Crystal & Symmetry & System & measured & Method & Remark & Computed band-gap energy [eV] \\
\hline
lithium niobate-type MgTiO3 & - & uniaxial strain ε = -1% along [0001] & unstrained MgTiO3 (geikielite, R-3): band gap 3.7 eV & DD-r2SCANH & - & 5.60 \\
InGa2Al2N5 & Cm & - & - & DFT-HSE06 & - & 2.82 \\
ScMoN3 & Ama2 & +4.5% biaxial strain parallel to (100) & - & DFT-HSE06 & - & 1.94 \\
KLuSe2 & P-3m1 & +2% (10-10) biaxial strain, out-of-plane dimension fixed & - & RS-DDH & - & 3.37 \\
InGa2N3 & Imm2 & +2% biaxial strain in the (100) plane & - & DFT (LDA) & - & 0.57 \\
CuCd2AlS4 & I-4 & on the lattice of CuHg2AlS4 & - & DFT-HSE06 & - & 2.20 \\
Ga2AlInP4 & Cm & - & - & DSH & - & 1.25 \\
CsCl-type RhAl & - & uniaxial strain ε = +2% along [110] & - & DFT-HSE06 & - & 0.00 \\
SnSi7 & P-4m2 & +2.4% biaxial strain in the (001) plane, other dimensions held & - & TASK & - & 0.71 \\
chalcopyrite CuGaS2 & - & +1.5% (001) biaxial strain, out-of-plane dimension fixed & unstrained CuGaS2 (chalcopyrite, I-42d): band gap 2.5 eV (298 K) & MS-PBEl & - & 0.86 \\
CaMgGe & P6_3mc & with the lattice vectors of CaMgSn & - & PBEsol+SOC & - & 0.00 \\
Cu2InScSe3S & P1 & - & - & HSE12s & - & 2.16 \\
AuAg4In & P2/m & - & - & vdW-DF-cx & - & 0.00 \\
Sr3AsBr3 & Pm-3m & - & - & DFT-HSE06 & - & 2.30 \\
Hg4S3Se & Pmm2 & - & - & DFT-PBEsol & - & 0.00 \\
TaIrSi & F-43m & - & - & DFT-HSE06 & - & 1.26 \\
CsRbLi2Zn2O4 & C222 & - & - & TASK & - & 4.14 \\
NbMo & Cmmm & - & - & vdW-DF3-opt2 & - & 0.00 \\
Rb2TlI3 & Immm & +0.75% biaxial strain parallel to (001) & - & HISS+SOC & - & 3.79 \\
MnFe2Al3 & Cmmm & with the lattice vectors of MnFe2Ga3 & - & PBEsol+DMFT & - & 0.00 \\
MgNiTh2N4 & Pmm2 & - & - & DFT-HSE06 & doubtful & 0.87 \\
Ta8ZrNb & P-1 & - & - & DFT-HSE06 & - & 0.00 \\
Ba5CaSr2Ta4O18 & P-6 & - & - & DFT-PBEsol & - & 3.98 \\
BaPt4Zn & F-43m & - & - & DFT-HSE06 & - & 0.00 \\
YNiAl2 & P4/mmm & - & - & DFT-HSE06 & - & 0.00 \\
MgCd2ZnS4 & Pm & - & - & PBE0-1/3 & - & 4.16 \\
Ga4C2SSe & I-4 & on the lattice of Al4C2SSe & - & PBE0 & - & 2.85 \\
V2SiMoC4 & P3m1 & -1.5% biaxial strain parallel to (0001) & - & DFT-HSE06 & - & 0.00 \\
CaZnO2 & P3_121 & - & - & HISS & - & 4.91 \\
RbCdInBr6 & P312 & - & - & LDA (VWN) & - & 2.45 \\
BaSrLa2Ag8 & Immm & - & - & DFT-r2SCAN & - & 0.00 \\
InAl2P3 & I-4m2 & under an applied pressure of 8 GPa & - & DFT (LDA) & - & 1.30 \\